Computed values

PBEsol+DMFT gives a H_{i}^× center in Mo3VS6Se2 in No. 187 (periodic cell with 36 atoms) a largest persistent d-electron local moment in the paramagnet of 0.333 Bohr magnetons and a largest instantaneous d-shell magnetic moment of 1.798 Bohr magnetons. DFT (PBEsol) predicts that a Hf_{Sc} center (site 3 of 3) in Sc3In3Al2N8 in No. 5 (1 out of 6) has a calculated width of the largest electronic gap close to E_F of 1.889 eV and a calculated HOMO-LUMO energy gap ΔE_HL of 0.000 eV. HSE06 hybrid DFT gives a V_{Hf}^× center in HfNbCSn in No. 164 (periodic cell with 32 atoms) a density of electronic states g(E) within roughly 0.4 eV on either side of the Fermi level of 0.303 states/eV per atom. r²SCAN+rVV10 gives a V_{S}^× center (next to 3 W) in WMo3S4Te4 in No. 187 (48-site supercell, all Δμ = 0 relative to the elemental phases) a formation energy of 4.18 eV. HISS predicts that a Ca_{Ba} center in BaZnGa in No. 194 (1 out of 8) has a density of electronic states g(E) within roughly 0.4 eV on either side of the Fermi level of 0.681 states/eV per atom. r2SCAN meta-GGA gives Pd5AgAu2 in Cmmm a V/N of 15.8 Å^3/atom. r2SCAN meta-GGA gives a Zn_{Ga} center in Sr5Ga2Al3Sn in No. 187 (1 out of 6) a substitutional energy of 0.64 eV. DFT (PBEsol) gives ZrCuGa in No. 216 a formation energy of -0.41 eV/atom. HSE06 hybrid DFT predicts that a Hg_{Ag} center in Ag4SSe in No. 99 (1 out of 16) has a calculated width of the largest electronic gap close to E_F of 0.664 eV, a calculated HOMO-LUMO energy gap ΔE_HL of 0.591 eV, a net spin magnetisation per cell of 1 Bohr magnetons and a max. atomic spin moment m_s of 0.207 Bohr magnetons. HSE06 hybrid DFT predicts that the (001) face of Hf2Zr2C3 in No. 2 (16.8 Å thick) has a calculated energy band gap of 0.00 eV. DFT (PBEsol) predicts that a V_{N}^× center (site 1 of 7) in Sc4In2AlN7 in No. 44 (28-site supercell, all Δμ = 0 relative to the elemental phases) has a formation energy of 2.87 eV. HSE06 hybrid DFT gives a Si_{Sb} center (site 3 of 7) in In2Ga2Al3Sb7 in No. 1 (1 out of 14) a calculated width of the largest electronic gap close to E_F of 1.104 eV and a calculated HOMO-LUMO energy gap ΔE_HL of 0.000 eV. DFT (PBEsol) predicts that CoPt3Se6 in No. 148 has an elastic modulus C33 of 51.18 GPa, an elastic modulus C44 of 19.67 GPa, a maximum phonon frequency at Γ (simulation cell) of 233.0 cm⁻¹, a ν_H of 0.321, a polycrystalline P-wave velocity of 3.156 km s⁻¹ and a transverse acoustic velocity v_T in polycrystalline form of 1.620 km s⁻¹. DFT-LDA predicts that KLiPdCl6 in No. 149 has a θ_D from the mean sound velocity of 192.7 K. HSE06 hybrid DFT predicts that a V_{S}^× center (site 2 of 3) in Pb3Sn2S3Te2 in No. 8 (periodic cell with 30 atoms) has a calculated HOMO-LUMO energy gap ΔE_HL of 0.000 eV. HSE06 hybrid DFT gives MgZn4S4Se in No. 44 a calculated energy band gap of 3.08 eV. BEEF-vdW predicts that a Co_{Si} center in VSi2 in No. 153 (1 out of 18) has a density of electronic states g(E) within roughly 0.4 eV on either side of the Fermi level of 0.582 states/eV per atom. HSE06 hybrid DFT predicts that the (010) face of Sc3NO3 in No. 11 (4.7 Å thick) has a γ_surf of 1.85 J/m2. HSE06 hybrid DFT gives BaHo2PdO5 in No. 127 a max. atomic spin moment m_s of 3.943 Bohr magnetons. r2SCAN meta-GGA gives the (110) face of MgSnBi2 in No. 122 (11.9 Å thick) a valence band maximum below the vacuum level of 4.58 eV. r2SCAN meta-GGA predicts that a Ge_{P} center (site 1 of 2) in Ga5P3Sb2 in No. 44 (1 out of 9) has a unit-cell edge length a of 4.013 Å, a b of 20.38 Å, a lattice constant c of 5.751 Å, an average nearest-neighbor distance at the 4-coordinate dopant site of 2.419 Å and a volume change per atom of 0.662 %. r²SCAN+SOC gives a Ni_{Ir} center (next to 12 Ir) in Ir7Ga in No. 225 (3.57% Ni-doped) a density of electronic states g(E) within roughly 0.4 eV on either side of the Fermi level of 0.836 states/eV per atom. HSE06 hybrid DFT gives the (110) face of TiCu2Ga in No. 225 (8.4 Å thick) (remark: doubtful: it includes the strain energy of another functional's geometry) a γ_surf of 1.78 J/m2. r2SCAN meta-GGA gives the (001) surface of Ti2Au in I4/mmm (5.6 Å film) a γ_surf of 2.94 J/m2.